Computed values

| compound | symmetry | functional | m$_{h}$* (∥ layers) [m_0] | effective hole mass for density of states calculations [m_0] | effective valence band density of states (300 K) [per cm³] | energy separation to the next valence band of the same spin [eV] | absolute VBM↑–VBM↓ separation [eV] |
|---|---|---|---|---|---|---|---|
| V$_{3}$OF$_{11}$ | P$\bar{1}$, #2 | r2SCAN+U+rVV10 | 5.7 | 11 | 9e+20 | 0.00 | 0.15 |